formula & space group & theory & permittivity at 633 nm (ε1) & permittivity at 633 nm (ε2) \\
\hline
La4SbTe3 & Cmmm & r2SCAN+rVV10 & 4.3 & 4.0 \\
CuZn2Al & Pmmn & r2SCAN & -7.7 & 47 \\
BaRh3P2 & C2/m & r2SCAN & -0.94 & 18 \\
Sc$_{4}$Ru$_{5}$In intermetallic & P4/mmm & r2SCAN & 1.5 & 8.4 \\
Ir$_{3}$ZnAl$_{2}$ intermetallic & P4/mmm & r2SCAN & 2.5 & 13 \\
YPdGa$_{6}$ intermetallic & P4/mmm & r2SCAN & -2.3 & 27 \\
lanthanum iridium germanide (La$_{3}$Ir$_{2}$Ge$_{4}$) & C2/m & r2SCAN & 3.2 & 19 \\
titanium molybdenum telluride (TiMo$_{2}$Te$_{6}$) & C2/m & r2SCAN+rVV10 & 11 & 9.8 \\
La$_{3}$Ni$_{2}$Zn$_{9}$ intermetallic & Immm & r2SCAN & -5.4 & 21 \\
BaPt2Sb2 & P21/m & r2SCAN & -2.7 & 11 \\
Ni$_{2}$YGeSi & I4mm & r2SCAN & -0.55 & 10 \\
HfZn$_{3}$ intermetallic & R$\bar{3}$m & r2SCAN & -2.7 & 18 \\
TiH2Te2 & C2/m & r2SCAN+rVV10 & 4.5 & 2.9 \\
lanthanum nickel iridium antimonide (La$_{2}$NiIr$_{3}$Sb$_{4}$) & P$\bar{4}$m2 & r2SCAN & 2.7 & 12 \\
Nb$_{2}$Ga$_{5}$ intermetallic & P4/mbm & r2SCAN & 2.1 & 25 \\
hafnium nickel nitride (Hf$_{2}$NiN) & Cmcm & r2SCAN & -0.50 & 17 \\
NbSi & Pnma & r2SCAN & -1.3 & 21 \\
DyAu2Si2 & I4/mmm & r2SCAN & 4.6 & 16 \\
Pd$_{3}$Au$_{2}$Zn$_{4}$ intermetallic & C2/m & r2SCAN & -12 & 8.2 \\
ordered W$_{0.1875}$Mo$_{0.8125}$ & Amm2 & r2SCAN & 3.7 & 32 \\
yttrium scandium sulfide (YScS$_{2}$) & R$\bar{3}$m & r2SCAN & -6.7 & 2.1 \\
BaNiIn$_{4}$ intermetallic & Pmma & r2SCAN & -6.3 & 25 \\
Sc3ZrB8 & P6/mmm & r2SCAN & 8.9 & 7.8 \\
barium platinum bismuth arsenide (BaPtBiAs) & Cmcm & r2SCAN+rVV10 & 0.64 & 10 \\
strontium tin germanide (SrSn$_{2}$Ge$_{2}$) & P$\bar{3}$m1 & r2SCAN & 12 & 28 \\
Ir$_{2}$Zn$_{2}$Ga intermetallic & P4/mbm & r2SCAN & 8.2 & 13 \\
TaNb$_{2}$In intermetallic & P4/mmm & r2SCAN & 3.9 & 25 \\
Ir6Zn5Si & Immm & r2SCAN & 1.8 & 11 \\
Zr4C3P & P63/mmc & r2SCAN & 5.5 & 12 \\
calcium nickel germanide (CaNi$_{4}$Ge) & Cmmm & r2SCAN & -8.4 & 18 \\
palladium aluminum phosphide (Pd$_{5}$AlP) & P4/mmm & r2SCAN & -3.2 & 30 \\
Rh$_{2}$In$_{2}$Ga intermetallic & Immm & r2SCAN & -2.5 & 10 \\